- (110) Fe2CoCu surface in Pmmm, 4.2 Å film: DFT-PBEsol density of states within about 0.2 eV of the Fermi level 1.155 states/eV per atom, spin polarisation near the Fermi level -70.12 %, largest spin moment on one atom 2.788 μB
- PtGe2 (platinum digermanide) in Pnnm, (010) facet, 15.7 Å film: rSCAN density of states within about 0.2 eV of the Fermi level 0.423 states/eV per atom
- (11-20) SrLa surface in P-6m2, 3.9 Å film: DFT-PBE density of states within about 0.2 eV of the Fermi level 2.274 states/eV per atom
- CrMnAs2 in Pmc21: DFT (LDA) (remark: doubtful) density of states within about 0.2 eV of the Fermi level 0.550 states/eV per atom, spin polarisation near the Fermi level -25.57 %
- TaNb3N4 in P-6m2, (11-20) surface, 7.4 Å film: DFT-PBE density of states within about 0.2 eV of the Fermi level 0.492 states/eV per atom
- TiZr, slab cut parallel to the (100) plane, about 8 Å thick ({11-20} on the underlying hexagonal axes): rSCAN density of states within about 0.2 eV of the Fermi level 1.037 states/eV per atom
- (11-20) Ag2In surface in R3m, 9.1 Å film: DFT-PBE (remark: doubtful) density of states within about 0.2 eV of the Fermi level 0.347 states/eV per atom
- BaSi (barium monosilicide), slab cut parallel to the (100) plane, about 8 Å thick: DFT-PBEsol density of states within about 0.2 eV of the Fermi level 0.860 states/eV per atom
- Co2C (dicobalt carbide) in Pnnm, (001) facet, 7.1 Å film: RPBE density of states within about 0.2 eV of the Fermi level 1.408 states/eV per atom
- Co2B (dicobalt boride) in I4/mcm, (101) facet, 6.4 Å film: DFT-PBEsol density of states within about 0.2 eV of the Fermi level 1.227 states/eV per atom, spin polarisation near the Fermi level -60.92 %, largest spin moment on one atom 1.290 μB
- (110) NbTaC2 surface in P4/mmm, 4.5 Å film: DFT-PBEsol density of states within about 0.2 eV of the Fermi level 0.357 states/eV per atom
- (100) PtNiGe surface in Pmmn, 5.6 Å film: DFT-PBEsol density of states within about 0.2 eV of the Fermi level 0.579 states/eV per atom
- SrZn2Sb2 in P-3m1: DFT-PBE (remark: doubtful) density of states within about 0.2 eV of the Fermi level 0.042 states/eV per atom
- (010) Cs2ZrPAs surface in Immm, 10.7 Å film: r2SCAN+SOC density of states within about 0.2 eV of the Fermi level 0.868 states/eV per atom
- (11-20) Cu2SnBi surface in P-6m2, 6.4 Å film: DFT-PBEsol (remark: doubtful) density of states within about 0.2 eV of the Fermi level 0.456 states/eV per atom
- WMo3 in Cmmm: DFT-r2SCAN density of states within about 0.2 eV of the Fermi level 0.540 states/eV per atom, mean Fermi velocity 7.716 10⁵ m/s
- (100) PdNiSi2 surface in P21, 4.5 Å film: DFT (LDA) density of states within about 0.2 eV of the Fermi level 0.395 states/eV per atom
- fluorite-type nickel disilicide: DFT-PBE density of states within about 0.2 eV of the Fermi level 0.304 states/eV per atom, mean Fermi velocity 6.867 10⁵ m/s
- Fe2GeSi in P21: DFT-PBE density of states within about 0.2 eV of the Fermi level 0.853 states/eV per atom, spin polarisation near the Fermi level -63.91 %, largest spin moment on one atom 1.097 μB
- ZrTiSi2, slab cut parallel to the (100) plane, about 8 Å thick (on the ordered crystal's own axes): DFT-PBE density of states within about 0.2 eV of the Fermi level 0.598 states/eV per atom
- BiAs (bismuth arsenide), slab cut parallel to the (100) plane, about 11 Å thick: PBE+D3(BJ) density of states within about 0.2 eV of the Fermi level 0.141 states/eV per atom
- Co in Fm-3m, (111) surface, 8.1 Å film: DFT-PBE density of states within about 0.2 eV of the Fermi level 0.804 states/eV per atom, spin polarisation near the Fermi level -63.69 %, largest spin moment on one atom 1.714 μB
- PdPb2Sn2 in P2/c: DFT-PBEsol (remark: doubtful) density of states within about 0.2 eV of the Fermi level 0.409 states/eV per atom
- (010) TiPdSi2 surface in Pmc21, 9.5 Å film: DFT-PBEsol density of states within about 0.2 eV of the Fermi level 0.560 states/eV per atom